Relaxed structures from a DFT study of one Zr atom on free-standing monolayer GaSe with one Se vacancy in the upper face

They can include metastable forms and reference structures, such as a clean host or a free molecule. Learned potentials proposed many of the starting structures, and made any amorphous part.

A slab (Ga32Se31Zr, net moment 2 μB), relaxed in r2SCAN+rVV10:
64
Lattice="15.0029 0 0 -7.5014 12.9929 0 0 0 19" pbc="T T F"
Se -3.676 12.931 6.834
Se 3.672 12.931 6.834
Se 7.5 12.971 6.835
Se -1.877 3.306 6.893
Se 1.874 3.308 6.891
Se 5.628 3.255 7.019
Se 9.371 3.255 7.02
Se -0.002 6.485 7.041
Se 7.5 6.517 7.033
Se -1.879 9.718 6.991
Se 1.876 9.718 6.99
Se -0.002 12.975 6.991
Se 3.772 6.513 7.057
Se 11.227 6.512 7.056
Se 5.683 9.784 7.124
Se 9.317 9.783 7.124
Ga 1.927 1.071 7.884
Ga 13.073 1.069 7.886
Ga 5.601 1.052 8.109
Ga 9.398 1.052 8.109
Ga -0.001 4.296 8.143
Ga 3.721 4.316 8.137
Ga 11.279 4.315 8.137
Ga -3.741 10.835 8.148
Ga -0.001 10.799 8.143
Ga 3.737 10.835 8.147
Ga 7.5 4.354 8.179
Ga -1.88 7.581 8.183
Ga 1.876 7.582 8.183
Ga 5.647 7.605 8.226
Ga 9.353 7.604 8.226
Ga 7.5 10.974 8.394
Ga 1.805 0.868 10.278
Ga 13.195 0.865 10.28
Ga 5.604 1.057 10.544
Ga 9.395 1.057 10.544
Ga -0.001 4.341 10.6
Ga 3.75 4.271 10.582
Ga 11.25 4.27 10.583
Ga 7.5 4.36 10.61
Ga -1.887 7.579 10.609
Ga 1.883 7.58 10.609
Ga -3.759 10.819 10.587
Ga -0.001 10.795 10.576
Ga 3.755 10.819 10.586
Ga 5.652 7.618 10.652
Ga 9.348 7.617 10.652
Ga 7.501 11.42 10.901
Se 3.683 0.027 11.687
Se 11.315 0.027 11.688
Se 5.623 3.214 11.734
Se 9.376 3.213 11.734
Se 3.74 6.442 11.747
Se 11.26 6.441 11.748
Se -5.643 9.813 11.748
Se 5.64 9.814 11.747
Se -0.002 12.98 11.698
Se -1.772 3.167 11.839
Se 1.77 3.168 11.841
Se -0.002 6.495 11.757
Se 7.5 6.494 11.825
Se -1.881 9.747 11.76
Se 1.878 9.747 11.761
Zr -0.001 1.064 12.166

A slab (Ga32Se31Zr, net moment 2 μB), relaxed in r2SCAN+rVV10:
64
Lattice="15.0029 0 0 -7.5014 12.9929 0 0 0 19" pbc="T T F"
Se -0.001 0.201 6.678
Se -5.527 9.709 6.877
Se 5.521 9.708 6.873
Se 7.498 0.009 7.133
Se 1.888 3.269 7.131
Se 5.631 3.264 7.139
Se 9.368 3.263 7.141
Se 13.11 3.267 7.132
Se -0.003 6.499 7.106
Se -3.741 12.99 7.135
Se 3.737 12.99 7.135
Se 3.761 6.511 7.202
Se 7.5 6.528 7.202
Se 11.236 6.51 7.207
Se -1.876 9.748 7.174
Se 1.869 9.749 7.172
Ga 7.498 10.938 7.577
Ga 1.801 1.052 8.237
Ga 13.198 1.051 8.237
Ga 5.624 1.093 8.291
Ga 9.373 1.092 8.292
Ga -0.003 4.338 8.278
Ga 3.749 4.318 8.313
Ga 7.499 4.332 8.315
Ga 11.25 4.316 8.317
Ga -1.848 7.573 8.311
Ga 1.843 7.574 8.308
Ga 5.628 7.684 8.28
Ga 9.37 7.685 8.284
Ga -3.801 10.822 8.266
Ga 3.794 10.821 8.262
Ga -0.004 10.85 8.31
Ga 7.498 11.502 9.871
Ga 1.584 0.714 10.721
Ga 13.41 0.713 10.719
Ga 5.634 1.102 10.72
Ga 9.36 1.102 10.722
Ga -0.002 4.255 10.705
Ga 3.722 4.258 10.735
Ga 7.499 4.343 10.744
Ga 11.278 4.255 10.738
Ga -1.842 7.545 10.737
Ga 1.838 7.546 10.735
Ga 5.639 7.686 10.741
Ga 9.36 7.684 10.745
Ga -3.774 10.814 10.732
Ga -0.004 10.84 10.734
Ga 3.766 10.816 10.728
Se 1.828 3.054 11.78
Se 13.172 3.051 11.783
Se 3.763 6.499 11.84
Se 11.237 6.497 11.843
Se -3.759 12.988 11.813
Se 3.751 12.988 11.814
Se 7.497 0.008 11.897
Se 5.629 3.256 11.91
Se 9.368 3.256 11.912
Se -0.001 6.419 11.911
Se 7.498 6.557 11.865
Se -1.877 9.729 11.868
Se 1.873 9.73 11.866
Se -5.636 9.867 12.07
Se 5.635 9.874 12.057
Zr 7.503 11.79 12.322

A slab (Ga32Se31Zr, net moment 2 μB), relaxed in r2SCAN+rVV10:
64
Lattice="15.0029 0 0 -7.5014 12.9929 0 0 0 19" pbc="T T F"
Se 0.027 0.004 6.834
Se -1.853 3.339 6.837
Se -5.527 9.702 6.835
Se 5.581 9.708 6.892
Se 3.708 12.957 6.897
Se 5.617 3.232 7.037
Se 9.377 3.241 7.024
Se -3.727 6.499 6.997
Se 0.032 6.502 6.993
Se 7.507 6.483 7.024
Se 1.892 9.744 7.044
Se -1.846 9.753 6.995
Se 3.697 0.025 7.125
Se 7.485 0.007 7.061
Se 1.878 3.172 7.126
Se 3.757 6.462 7.061
Ga 13.122 1.128 7.888
Ga 7.545 10.781 7.884
Ga 9.414 1.06 8.142
Ga -0.004 4.331 8.15
Ga 11.299 4.319 8.114
Ga -1.842 7.587 8.146
Ga 5.634 7.606 8.139
Ga 9.4 7.61 8.113
Ga -3.745 10.808 8.15
Ga 3.789 10.837 8.147
Ga 5.601 1.083 8.23
Ga 3.748 4.292 8.23
Ga 7.49 4.313 8.183
Ga 1.882 7.57 8.186
Ga 0.005 10.822 8.186
Ga 1.757 1.003 8.392
Ga 13.358 1.127 10.282
Ga 7.658 10.986 10.278
Ga 11.293 4.323 10.549
Ga 9.399 7.606 10.548
Ga 9.44 1.109 10.588
Ga 0.02 4.325 10.589
Ga 7.486 4.311 10.615
Ga -1.837 7.59 10.58
Ga 1.888 7.564 10.613
Ga 5.689 7.604 10.585
Ga -3.739 10.832 10.589
Ga 0.002 10.831 10.613
Ga 3.749 10.813 10.605
Ga 5.589 1.083 10.657
Ga 3.74 4.283 10.656
Ga 1.375 0.783 10.899
Se 13.146 3.175 11.691
Se 9.417 3.26 11.739
Se -3.73 6.499 11.702
Se 3.803 6.527 11.75
Se 7.54 6.51 11.737
Se 9.327 9.785 11.689
Se 7.563 0.014 11.751
Se 1.831 3.195 11.751
Se 5.637 3.245 11.83
Se 0.01 6.486 11.765
Se -1.872 9.742 11.763
Se 1.883 9.738 11.762
Se 5.652 9.869 11.844
Se 3.882 12.935 11.843
Se -3.81 12.966 11.752
Zr 6.591 12.455 12.166

A slab (Ga32Se31Zr), relaxed in r2SCAN+rVV10:
64
Lattice="15.0029 0 0 -7.5014 12.9929 0 0 0 19" pbc="T T F"
Se -0.001 0.004 6.836
Se -1.879 3.336 6.843
Se -5.551 9.7 6.833
Se 5.554 9.704 6.89
Se 3.686 12.955 6.898
Se 5.592 3.23 7.037
Se 9.352 3.239 7.024
Se 0.006 6.5 6.992
Se 7.481 6.481 7.024
Se 11.249 6.498 6.996
Se 1.868 9.742 7.045
Se -1.872 9.751 6.996
Se 3.672 0.023 7.128
Se 7.461 0.004 7.063
Se 1.852 3.169 7.128
Se 3.731 6.458 7.061
Ga 13.096 1.125 7.898
Ga 7.52 10.778 7.877
Ga 9.391 1.057 8.142
Ga 11.271 4.319 8.115
Ga -1.868 7.584 8.147
Ga 5.607 7.602 8.139
Ga 9.375 7.609 8.113
Ga 3.764 10.835 8.146
Ga 5.578 1.082 8.232
Ga -0.029 4.331 8.152
Ga 3.722 4.288 8.231
Ga 7.465 4.311 8.183
Ga 1.857 7.567 8.185
Ga -3.771 10.805 8.152
Ga -0.021 10.82 8.187
Ga 1.732 0.999 8.394
Ga 13.331 1.128 10.295
Ga 7.627 10.984 10.269
Ga 11.265 4.325 10.55
Ga 9.371 7.607 10.549
Ga 9.419 1.106 10.587
Ga -0.006 4.325 10.592
Ga 7.46 4.307 10.615
Ga -1.863 7.589 10.58
Ga 1.862 7.562 10.612
Ga 5.662 7.599 10.585
Ga -3.766 10.832 10.591
Ga -0.023 10.829 10.613
Ga 3.728 10.809 10.604
Ga 5.566 1.08 10.659
Ga 3.713 4.277 10.658
Ga 1.353 0.776 10.9
Se 13.117 3.179 11.691
Se 9.392 3.256 11.74
Se 3.775 6.522 11.749
Se 7.515 6.507 11.737
Se 11.245 6.501 11.702
Se 9.296 9.788 11.691
Se 7.542 0.012 11.751
Se 1.803 3.19 11.754
Se 5.612 3.242 11.831
Se -0.016 6.486 11.767
Se -1.898 9.74 11.763
Se 1.859 9.737 11.759
Se 5.626 9.858 11.846
Se 3.862 12.929 11.847
Se -3.831 12.964 11.756
Zr 6.571 12.442 12.167

A slab (Ga32Se31Zr, net moment 2 μB), relaxed in r2SCAN+rVV10:
64
Lattice="15.0029 0 0 -7.5014 12.9929 0 0 0 19" pbc="T T F"
Se 0 0.436 6.804
Se -1.931 3.437 6.834
Se 1.931 3.438 6.833
Se -3.687 12.91 7.008
Se 3.686 12.91 7.008
Se 5.635 3.228 7.087
Se 9.368 3.228 7.087
Se 3.808 6.548 7.149
Se 11.194 6.548 7.149
Se 0 6.554 7.087
Se 0 12.95 7.067
Se 7.501 6.508 7.196
Se -5.578 9.723 7.241
Se -1.895 9.745 7.165
Se 1.894 9.745 7.166
Se 5.578 9.723 7.243
Zr 7.502 11.24 8.026
Ga 2.089 1.329 8.086
Ga 12.914 1.329 8.086
Ga 0 4.326 8.106
Ga 5.635 1.038 8.221
Ga 9.367 1.038 8.221
Ga 3.742 4.337 8.206
Ga 11.26 4.337 8.206
Ga 7.501 4.284 8.272
Ga -1.882 7.573 8.292
Ga 1.882 7.572 8.292
Ga 0 10.817 8.288
Ga 5.645 7.536 8.415
Ga 9.357 7.536 8.414
Ga -3.714 10.861 8.384
Ga 3.713 10.861 8.385
Ga 7.502 12.534 10.404
Ga 1.916 0.984 10.48
Ga 13.087 0.983 10.48
Ga 0 4.21 10.561
Ga 3.691 4.203 10.637
Ga 11.311 4.202 10.637
Ga 5.626 0.995 10.658
Ga 9.377 0.995 10.658
Ga 7.501 4.239 10.699
Ga -1.87 7.506 10.716
Ga 1.869 7.506 10.716
Ga 0 10.774 10.716
Ga 5.605 7.464 10.847
Ga 9.397 7.464 10.847
Ga -3.774 10.762 10.827
Ga 3.774 10.762 10.828
Se 1.823 3.103 11.755
Se 13.18 3.103 11.755
Se 5.597 3.163 11.802
Se 9.405 3.163 11.802
Se 0 6.36 11.794
Ga 7.501 10.697 11.776
Se 0 12.942 11.85
Se -3.771 12.98 11.828
Se 3.77 12.98 11.829
Se 3.693 6.328 11.863
Se 11.309 6.328 11.862
Se 7.501 6.364 11.939
Se -1.845 9.668 11.891
Se 1.844 9.668 11.891
Se -5.428 9.493 12.196
Se 5.427 9.493 12.196

A slab (Ga32Se31Zr), relaxed in r2SCAN+rVV10:
64
Lattice="15.0029 0 0 -7.5014 12.9929 0 0 0 19" pbc="T T F"
Zr 5.457 11.816 6.298
Se -1.861 3.305 7.777
Se 9.363 3.265 7.845
Se 7.508 6.476 7.843
Se -5.567 9.723 7.767
Se 7.362 12.909 7.752
Se 7.45 0.011 7.883
Se 5.585 3.227 7.875
Se 3.733 6.448 7.882
Se -3.731 6.505 7.856
Se 0.026 6.498 7.865
Se 1.879 9.75 7.851
Se 5.566 9.693 7.856
Se -1.863 9.768 7.863
Se 3.681 12.973 7.868
Se 3.672 0.001 7.978
Se 1.836 3.183 7.981
Ga 7.463 4.31 9.02
Ga 11.279 4.335 8.998
Ga -1.847 7.597 9.018
Ga 1.874 7.582 9.043
Ga 9.395 7.599 8.993
Ga -0.001 10.827 9.042
Ga 5.574 1.087 9.095
Ga 9.237 1.163 9.058
Ga 13.097 1.194 9.08
Ga 3.728 4.287 9.098
Ga -0.034 4.35 9.085
Ga 5.625 7.42 9.056
Ga 7.581 10.732 9.07
Ga -3.755 10.789 9.079
Ga 3.692 10.794 9.09
Ga 1.825 1.054 9.233
Ga 11.281 4.342 11.43
Ga -1.823 7.613 11.45
Ga 9.4 7.597 11.426
Ga 0.969 0.554 11.498
Ga 5.521 1.055 11.528
Ga 9.467 1.09 11.494
Ga 13.523 1.25 11.543
Ga 3.673 4.265 11.531
Ga 7.455 4.305 11.453
Ga 0.021 4.367 11.53
Ga 1.923 7.631 11.476
Ga 5.677 7.659 11.491
Ga -3.718 10.829 11.524
Ga 0.063 10.847 11.476
Ga 3.875 10.901 11.513
Ga 7.839 11.082 11.531
Se 11.462 0.1 12.547
Se -3.726 6.512 12.549
Se 5.817 9.879 12.544
Se 7.539 0.023 12.599
Se 1.796 3.126 12.566
Se 9.383 3.273 12.577
Se 3.791 6.528 12.6
Se 7.525 6.492 12.574
Se 0.049 6.566 12.627
Se -1.798 9.761 12.625
Se 1.977 9.808 12.623
Se -3.913 12.989 12.558
Se 5.605 3.238 12.655
Se -1.897 3.377 12.702
Se -5.531 9.661 12.696

A slab (Ga32Se31Zr), relaxed in r2SCAN+rVV10:
64
Lattice="15.0029 0 0 -7.5014 12.9929 0 0 0 19" pbc="T T F"
Se -7.272 12.968 6.851
Se 3.701 12.938 7.136
Se 7.503 0.007 7.349
Se 1.936 3.27 7.283
Se 5.655 3.257 7.334
Se -3.743 6.549 7.324
Se -0.007 6.491 7.297
Se 3.791 6.532 7.346
Se -1.893 9.743 7.332
Se 1.819 9.71 7.288
Se 5.656 9.806 7.321
Se 13.159 3.189 7.38
Se 9.374 3.278 7.361
Se 7.529 6.525 7.357
Se -3.714 12.987 7.363
Se 9.281 9.826 7.595
Ga 13.344 0.742 8.16
Ga 0.063 4.322 8.44
Ga 3.704 10.821 8.369
Ga 1.832 1.072 8.452
Ga 5.639 1.094 8.513
Ga 9.446 1.087 8.471
Ga 3.781 4.345 8.483
Ga 7.492 4.358 8.514
Ga 11.267 4.36 8.473
Ga -1.858 7.585 8.492
Ga 1.865 7.562 8.469
Ga 9.392 7.584 8.546
Ga 5.662 7.651 8.48
Ga -3.716 10.849 8.546
Ga -0.016 10.831 8.482
Ga 7.347 11.17 8.539
Ga 11.831 1.891 9.867
Ga 3.7 10.82 10.808
Zr 13.731 0.076 10.917
Ga 5.539 1.087 10.94
Ga 9.256 1.054 10.928
Ga 0.113 4.288 10.86
Ga 3.79 4.334 10.914
Ga 11.285 4.297 10.935
Ga 7.48 4.354 10.948
Ga -1.833 7.556 10.932
Ga 1.875 7.55 10.901
Ga 5.682 7.674 10.908
Ga 0.005 10.809 10.922
Ga 1.445 0.973 10.977
Ga 9.431 7.476 10.966
Ga -3.637 10.843 10.963
Ga 7.889 11.079 11.179
Se 13.33 2.862 11.791
Se 3.595 0.034 12.01
Se 1.93 3.216 12.041
Se 3.803 6.551 12.046
Se 1.895 9.715 12.047
Se 5.693 9.967 11.983
Se 3.723 12.946 12.024
Se 9.373 3.242 12.076
Se 5.633 3.252 12.114
Se -3.668 6.434 12.149
Se 0.02 6.432 12.076
Se 7.495 6.527 12.125
Se -5.471 9.66 12.131
Se -1.813 9.707 12.133
Se -0.092 12.956 12.121

A slab (Ga32Se31Zr, net moment 2 μB), relaxed in r2SCAN+rVV10:
64
Lattice="15.0029 0 0 -7.5014 12.9929 0 0 0 19" pbc="T T F"
Se -0.001 0 6.805
Se -1.897 3.346 7.212
Se 1.894 3.346 7.214
Se -5.554 9.679 7.214
Se 5.55 9.68 7.215
Se -3.658 12.963 7.214
Se 3.655 12.962 7.213
Se 7.5 0.009 7.35
Se 5.624 3.249 7.345
Se 9.375 3.249 7.347
Se 3.756 6.493 7.349
Se 7.5 6.497 7.344
Se 11.244 6.493 7.349
Se -0.002 6.488 7.359
Se -1.885 9.75 7.361
Se 1.882 9.75 7.361
Ga 1.928 1.115 8.176
Ga 13.072 1.115 8.175
Ga 7.5 10.766 8.175
Ga 5.617 1.078 8.492
Ga 9.383 1.077 8.492
Ga -0.002 4.295 8.486
Ga 3.741 4.328 8.491
Ga 7.499 4.332 8.497
Ga 11.26 4.328 8.492
Ga -1.88 7.578 8.499
Ga 1.877 7.577 8.498
Ga 5.624 7.589 8.492
Ga 9.376 7.589 8.492
Ga -3.784 10.846 8.487
Ga -0.002 10.832 8.499
Ga 3.781 10.847 8.488
Zr 15.001 0 9.656
Ga 5.606 1.084 10.928
Ga 9.394 1.083 10.928
Ga 3.741 4.316 10.927
Ga 7.499 4.332 10.921
Ga 11.26 4.316 10.927
Ga -1.879 7.578 10.919
Ga 1.875 7.578 10.919
Ga 5.634 7.595 10.928
Ga 9.365 7.595 10.928
Ga -0.002 10.83 10.919
Ga -0.002 4.281 10.951
Ga -3.797 10.853 10.952
Ga 3.792 10.854 10.953
Ga 1.768 1.021 11.286
Ga 13.231 1.02 11.288
Ga 7.5 10.951 11.286
Se 7.5 0.011 12.058
Se 5.626 3.25 12.077
Se 9.374 3.25 12.076
Se -0.002 6.485 12.057
Se 3.758 6.492 12.058
Se 7.5 6.496 12.078
Se 11.241 6.492 12.058
Se -1.887 9.751 12.056
Se 1.883 9.75 12.056
Se -1.896 3.311 12.192
Se 1.893 3.312 12.19
Se -5.583 9.697 12.192
Se 5.579 9.697 12.191
Se -3.688 12.978 12.192
Se 3.683 12.978 12.195

A slab (Ga32Se31Zr, net moment 2 μB), relaxed in r2SCAN+rVV10:
64
Lattice="15.0029 0 0 -7.5014 12.9929 0 0 0 19" pbc="T T F"
Se 1.875 3.336 7.011
Se -1.839 3.46 6.99
Se -5.542 9.65 6.963
Se 5.55 9.7 7.011
Se 3.586 12.854 6.99
Se -3.627 12.967 6.963
Se 5.621 3.252 7.146
Se 3.724 6.511 7.115
Se 7.495 6.498 7.146
Se -1.876 9.744 7.147
Se 7.53 0.017 7.153
Se 9.405 3.231 7.218
Se -0.004 6.515 7.189
Se 11.251 6.462 7.153
Se 1.857 9.738 7.188
Se -7.265 12.855 7.681
Zr 13.019 1.145 8.057
Ga -3.79 10.85 8.225
Ga 5.637 1.062 8.28
Ga 2.308 1.285 8.314
Ga 0.066 4.34 8.33
Ga 7.486 4.339 8.306
Ga 3.728 4.361 8.27
Ga -1.903 7.589 8.316
Ga 1.871 7.581 8.328
Ga 5.589 7.583 8.27
Ga 9.4 7.579 8.28
Ga 7.542 10.35 8.314
Ga -0.022 10.845 8.316
Ga 3.775 10.765 8.33
Ga 9.379 1.073 8.389
Ga 11.261 4.332 8.389
Ga 14.723 0.161 10.263
Ga 12.502 1.444 10.591
Ga 5.535 1.079 10.72
Ga 1.86 1.232 10.698
Ga 3.699 4.358 10.714
Ga 7.468 4.35 10.727
Ga -1.934 7.616 10.742
Ga 1.852 7.592 10.749
Ga 5.576 7.61 10.714
Ga 9.334 7.659 10.72
Ga 7.364 10.765 10.698
Ga -3.862 10.891 10.677
Ga -0.062 10.859 10.742
Ga 9.305 1.044 10.823
Ga -0.037 4.323 10.785
Ga 11.25 4.412 10.824
Ga 3.739 10.862 10.785
Se -1.97 9.799 11.847
Se 3.653 0.031 11.885
Se 7.391 0.006 11.936
Se 5.58 3.262 11.852
Se 9.343 3.267 11.885
Se -0.048 6.528 11.88
Se 3.727 6.51 11.889
Se 7.466 6.529 11.851
Se 11.191 6.588 11.936
Se 1.824 9.77 11.88
Se 9.3 9.813 11.885
Se -1.911 3.331 12.037
Se 1.864 3.327 11.96
Se 5.552 9.715 11.96
Se 3.661 12.982 12.037

A slab (Ga32Se31Zr, net moment 2 μB), relaxed in r2SCAN+rVV10:
64
Lattice="15.0029 0 0 -7.5014 12.9929 0 0 0 19" pbc="T T F"
Se 1.835 3.29 6.634
Se 9.309 3.287 6.642
Se 5.569 9.758 6.634
Se 7.439 0.007 6.678
Se -0.047 6.543 6.71
Se 11.215 6.546 6.678
Se -5.633 9.761 6.688
Se 1.811 9.76 6.71
Se -3.769 12.989 6.689
Se 5.569 3.261 6.784
Se 3.698 6.526 6.762
Se 7.462 6.538 6.784
Se -1.938 9.78 6.818
Se 11.283 0.062 7.102
Se 13.089 3.19 7.102
Se 14.94 0.035 7.71
Ga 5.586 1.062 7.898
Ga 9.231 1.155 7.859
Ga 7.47 4.348 7.888
Ga 0.056 4.402 7.89
Ga 3.665 4.353 7.895
Ga 11.116 4.42 7.859
Ga -1.923 7.582 7.901
Ga 1.809 7.617 7.901
Ga 5.564 7.642 7.895
Ga 9.374 7.623 7.898
Ga 3.717 10.743 7.89
Ga -3.841 10.878 7.943
Ga -0.027 10.866 7.901
Ga 2.164 1.3 8.062
Ga 7.458 10.468 8.062
Zr 12.906 1.21 8.94
Ga 9.178 1.208 10.281
Ga 0.118 4.402 10.315
Ga 3.675 4.352 10.338
Ga 7.452 4.359 10.323
Ga 11.043 4.439 10.281
Ga -1.921 7.574 10.334
Ga 1.817 7.612 10.346
Ga 5.57 7.633 10.338
Ga 3.747 10.688 10.315
Ga -0.019 10.869 10.334
Ga 14.915 0.05 10.394
Ga 5.591 1.065 10.351
Ga 9.374 7.618 10.351
Ga -3.841 10.879 10.391
Ga 1.998 1.214 10.491
Ga 7.448 10.654 10.49
Se 11.308 0.118 10.913
Se 13.052 3.139 10.913
Se -1.909 9.763 11.447
Se 7.485 0.016 11.547
Se 5.576 3.267 11.454
Se -0.052 6.525 11.527
Se 3.702 6.524 11.472
Se 7.46 6.529 11.454
Se 11.229 6.502 11.547
Se 1.824 9.774 11.527
Se 3.805 0.008 11.629
Se 9.302 3.291 11.558
Se 9.396 9.692 11.629
Se 1.869 3.363 11.669
Se 5.523 9.692 11.669
Ga 13.451 0.896 12.366

A slab (Ga32Se31Zr, net moment 2 μB), relaxed in r2SCAN+rVV10:
64
Lattice="15.0029 0 0 -7.5014 12.9929 0 0 0 19" pbc="T T F"
Se -5.544 9.764 6.925
Se 5.541 9.765 6.927
Se 5.64 3.258 7.048
Se 9.36 3.258 7.048
Se -3.755 6.511 7.001
Se -0.002 6.465 6.99
Se 3.752 6.51 7.001
Se 7.5 6.531 7.027
Se -1.855 9.736 7.032
Se 1.85 9.735 7.03
Se -3.68 12.976 7.008
Se 3.673 12.974 7.003
Se 7.499 0.015 7.103
Se 1.915 3.202 7.098
Se 13.086 3.198 7.104
Se -0.002 0.143 7.267
Ga 5.611 7.641 8.149
Ga 9.39 7.641 8.149
Ga 7.501 10.753 8.086
Ga 5.624 1.108 8.227
Ga 9.375 1.107 8.226
Ga 0 4.318 8.16
Ga 3.764 4.367 8.181
Ga 7.5 4.372 8.202
Ga 11.235 4.367 8.181
Ga -1.868 7.556 8.166
Ga 1.864 7.555 8.165
Ga -3.724 10.82 8.197
Ga -0.002 10.81 8.21
Ga 3.719 10.819 8.196
Ga 2.122 1.015 8.361
Ga 12.87 1.005 8.364
Zr -0.008 1.399 9.966
Ga 7.498 11.346 10.418
Ga -0.001 4.408 10.602
Ga 3.746 4.366 10.598
Ga 7.501 4.395 10.635
Ga 11.254 4.368 10.597
Ga -1.867 7.556 10.599
Ga 1.864 7.555 10.598
Ga 5.643 7.712 10.586
Ga 9.357 7.714 10.587
Ga -0.002 10.813 10.634
Ga 3.694 10.791 10.65
Ga 5.62 1.133 10.664
Ga 9.383 1.133 10.665
Ga -3.7 10.792 10.65
Ga 1.938 0.497 11.274
Ga 13.065 0.48 11.284
Se -1.844 3.219 11.651
Se 1.842 3.22 11.659
Se -3.781 6.553 11.749
Se 3.778 6.552 11.747
Se 7.5 6.592 11.744
Se -5.714 9.926 11.691
Se 5.708 9.924 11.69
Se 7.501 0.019 11.764
Se 5.619 3.302 11.799
Se 9.383 3.301 11.799
Se -0.001 6.52 11.798
Se -1.849 9.687 11.787
Se 1.844 9.685 11.787
Se -3.459 12.836 12.07
Se 3.453 12.832 12.075

A slab (Ga32Se31Zr, net moment 2 μB), relaxed in r2SCAN+rVV10:
64
Lattice="15.0029 0 0 -7.5014 12.9929 0 0 0 19" pbc="T T F"
Se 7.21 12.59 6.293
Se -1.85 3.482 7.578
Se 5.518 9.624 7.628
Se 3.592 12.913 7.57
Se 1.792 9.722 7.728
Se 3.628 0.021 7.812
Se 7.429 0.024 7.794
Se 1.825 3.209 7.825
Se 5.582 3.236 7.849
Se 9.374 3.25 7.774
Se 3.697 6.446 7.789
Se -0.018 6.54 7.781
Se 7.489 6.475 7.759
Se 11.199 6.547 7.785
Se -1.941 9.784 7.807
Se 9.335 9.791 7.761
Zr 13.496 0.903 8.055
Ga 7.327 11.159 8.31
Ga 3.718 10.778 8.799
Ga 9.377 1.076 8.911
Ga 7.498 4.325 8.943
Ga 11.261 4.335 8.915
Ga -0.009 4.388 8.944
Ga 5.599 7.542 8.891
Ga -1.915 7.608 8.932
Ga 1.853 7.596 8.933
Ga 9.315 7.631 8.928
Ga -0.035 10.846 8.928
Ga 1.752 1.064 9.016
Ga 5.533 1.059 8.982
Ga 3.698 4.307 8.995
Ga -3.825 10.864 8.964
Ga 7.306 12.907 10.223
Ga 12.642 1.388 10.697
Ga 3.773 10.885 11.226
Ga 9.403 1.057 11.344
Ga 2.429 1.427 11.309
Ga 5.659 7.572 11.315
Ga 5.64 1.071 11.425
Ga -0.008 4.335 11.384
Ga 7.53 4.332 11.37
Ga 11.325 4.32 11.356
Ga 3.752 4.389 11.435
Ga -1.872 7.598 11.36
Ga 1.877 7.612 11.361
Ga 9.372 7.575 11.36
Ga 0.02 10.841 11.359
Ga -3.727 10.873 11.405
Ga 7.658 10.917 11.43
Se 5.699 9.817 12.35
Se 11.359 0.027 12.377
Se 7.527 0.004 12.542
Se 9.419 3.24 12.485
Se 13.171 3.153 12.457
Se 5.647 3.268 12.545
Se -3.749 6.502 12.505
Se 0.002 6.521 12.521
Se 7.504 6.504 12.53
Se 3.778 6.572 12.539
Se -1.853 9.759 12.531
Se 1.937 9.791 12.477
Se -5.583 9.75 12.58
Se 1.871 3.353 12.683
Se -3.708 12.979 12.707

A slab (Ga32Se31Zr, net moment 2 μB), relaxed in r2SCAN+rVV10:
64
Lattice="15.0029 0 0 -7.5014 12.9929 0 0 0 19" pbc="T T F"
Se 7.499 12.185 6.143
Zr -0.002 1.293 7.351
Se 3.808 0 7.979
Se 11.191 0 7.978
Se 1.865 3.23 7.961
Se 5.644 3.24 8.026
Se 9.355 3.24 8.026
Se 13.135 3.23 7.96
Se -0.002 6.479 7.974
Se 3.758 6.493 8.011
Se 7.5 6.524 7.952
Se 11.242 6.493 8.011
Se -1.848 9.725 7.973
Se 1.845 9.725 7.973
Se -5.593 9.813 7.968
Se 5.59 9.813 7.969
Se 7.5 0.005 8.079
Ga 7.5 11.36 8.666
Ga -0.002 4.345 9.148
Ga -1.869 7.577 9.145
Ga 1.865 7.577 9.145
Ga 5.656 7.654 9.121
Ga 9.344 7.654 9.121
Ga -3.7 10.829 9.134
Ga 3.697 10.829 9.134
Ga 1.828 0.771 9.218
Ga 13.171 0.772 9.217
Ga 5.61 1.075 9.216
Ga 9.389 1.075 9.215
Ga 3.809 4.34 9.183
Ga 11.19 4.34 9.182
Ga 7.5 4.389 9.167
Ga -0.002 10.799 9.177
Ga 7.5 11.432 11.29
Ga 5.67 7.678 11.544
Ga 9.33 7.678 11.543
Ga 13.19 0.907 11.649
Ga 5.586 1.087 11.645
Ga 9.413 1.087 11.645
Ga -0.002 4.275 11.581
Ga 3.725 4.307 11.621
Ga 11.274 4.307 11.62
Ga 7.5 4.394 11.604
Ga -1.866 7.574 11.577
Ga 1.863 7.575 11.577
Ga -0.001 10.805 11.612
Ga -3.714 10.856 11.569
Ga 3.711 10.856 11.569
Ga 1.808 0.905 11.651
Se 5.76 9.958 12.514
Se 9.24 9.957 12.514
Se 1.838 3.144 12.733
Se 13.161 3.145 12.734
Se -0.001 6.447 12.727
Se 3.775 6.532 12.698
Se 11.225 6.532 12.698
Se 5.629 3.278 12.763
Se 9.371 3.278 12.763
Se 7.5 6.571 12.754
Se -1.883 9.72 12.763
Se 1.88 9.72 12.763
Se -0.002 12.989 12.757
Se -3.76 12.957 12.857
Se 3.756 12.958 12.856
